hexagonal V₄InGeN₂ (space group P6̄m2) was studied in DFT-r2SCAN, where its V-3d N(EF) per eV per V atom equals 0.81, its In-5s N(EF) per eV per In atom equals 0.032, its In-5p N(EF) per eV per In atom equals 0.13, its Ge-4s N(EF) per eV per Ge atom equals 0.010, its Ge-4p N(EF) per eV per Ge atom equals 0.15 and its N-2p N(EF) per eV per N atom equals 0.063.
Within DFT-r2SCAN, TaPd2Pt (space group I-4m2) is found to have a Ta-5d N(EF) per eV per Ta atom of 0.56, a Pd-4d N(EF) per eV per Pd atom of 0.14 and a Pt-5d N(EF) per eV per Pt atom of 0.12.
Within DFT-r2SCAN, La6In2Ga (space group P-62m) is found to have a La-5d N(EF) per eV per La atom of 0.80, a La-4f N(EF) per eV per La atom of 0.078, an In-5s N(EF) per eV per In atom of 0.031, an In-5p N(EF) per eV per In atom of 0.40, a Ga-4s N(EF) per eV per Ga atom of 0.038 and a Ga-4p N(EF) per eV per Ga atom of 0.34.
Within DFT-r2SCAN, Remeika phase Pr₃Rh₄Sn₁₃ is found to have a Pr-5d N(EF) per eV per Pr atom of 0.40, a Rh-4d N(EF) per eV per Rh atom of 0.21, a Sn-5s N(EF) per eV per Sn atom of 0.043 and a Sn-5p N(EF) per eV per Sn atom of 0.25.
monoclinic Sc₃GaO (space group C2/m) was studied in DFT-r2SCAN, where its Sc-3d N(EF) per eV per Sc atom equals 0.68, its Ga-4s N(EF) per eV per Ga atom equals 0.010, its Ga-4p N(EF) per eV per Ga atom equals 0.24 and its O-2p N(EF) per eV per O atom equals 0.038.
orthorhombic Lu₃Cu₃Ga₈ (space group Immm) was studied in DFT-r2SCAN, where its Lu-5d N(EF) per eV per Lu atom equals 0.59, its Lu-4f N(EF) per eV per Lu atom equals 0.001, its Cu-3d N(EF) per eV per Cu atom equals 0.13, its Ga-4s N(EF) per eV per Ga atom equals 0.039 and its Ga-4p N(EF) per eV per Ga atom equals 0.15.
Heusler Au₂ZrIn was studied in DFT-r2SCAN, where its Au-5d N(EF) per eV per Au atom equals 0.062, its Zr-4d N(EF) per eV per Zr atom equals 0.67, its In-5s N(EF) per eV per In atom equals 0.019 and its In-5p N(EF) per eV per In atom equals 0.22.
tetragonal Mg₄HfIn₅ (space group P4/mmm) was studied in DFT-r2SCAN, where its Hf-5d N(EF) per eV per Hf atom equals 1.03, its In-5s N(EF) per eV per In atom equals 0.085 and its In-5p N(EF) per eV per In atom equals 0.38.
cubic SrPt₄In (space group F4̄3m) was studied in DFT-r2SCAN, where its Sr-4d N(EF) per eV per Sr atom equals 0.092, its Pt-5d N(EF) per eV per Pt atom equals 0.33, its In-5s N(EF) per eV per In atom equals 0.067 and its In-5p N(EF) per eV per In atom equals 0.12.
Within r2SCAN+U, monoclinic Sr₃FeSb₂O₉ (space group C2/m) is found to have a Sr-4d N(EF) per eV per Sr atom of 0.002, a Fe-3d N(EF) per eV per Fe atom of 0.70, a Sb-5s N(EF) per eV per Sb atom of 0.006, a Sb-5p N(EF) per eV per Sb atom of 0.002 and an O-2p N(EF) per eV per O atom of 0.012.
Within DFT-r2SCAN, HfIrPdZn (space group F-43m) is found to have a Hf-5d N(EF) per eV per Hf atom of 0.57, an Ir-5d N(EF) per eV per Ir atom of 0.43, a Pd-4d N(EF) per eV per Pd atom of 0.28 and a Zn-3d N(EF) per eV per Zn atom of 0.009.
Within DFT-r2SCAN, hexagonal Hf₂AuC (space group P6₃/mmc) is found to have a Hf-5d N(EF) per eV per Hf atom of 0.99, an Au-5d N(EF) per eV per Au atom of 0.13 and a C-2p N(EF) per eV per C atom of 0.17.
Within DFT-r2SCAN, orthorhombic LaMg₂Ga₄ (space group Immm) is found to have a La-5d N(EF) per eV per La atom of 0.73, a La-4f N(EF) per eV per La atom of 0.076, a Ga-4s N(EF) per eV per Ga atom of 0.026 and a Ga-4p N(EF) per eV per Ga atom of 0.40.
Within r2SCAN+rVV10, KInH (space group R-3m) is found to have an In-5s N(EF) per eV per In atom of 0.001, an In-5p N(EF) per eV per In atom of 0.035 and a H-1s N(EF) per eV per H atom of 0.00.
Within DFT-r2SCAN, Hf3Zr2As2 (space group C2/m) is found to have a Hf-5d N(EF) per eV per Hf atom of 0.85, a Zr-4d N(EF) per eV per Zr atom of 0.89, an As-4s N(EF) per eV per As atom of 0.014 and an As-4p N(EF) per eV per As atom of 0.11.
hexagonal NdCdGa (space group P6̄2m) was studied in DFT-r2SCAN, where its Nd-5d N(EF) per eV per Nd atom equals 0.25, its Cd-4d N(EF) per eV per Cd atom equals 0.003, its Ga-4s N(EF) per eV per Ga atom equals 0.002 and its Ga-4p N(EF) per eV per Ga atom equals 0.094.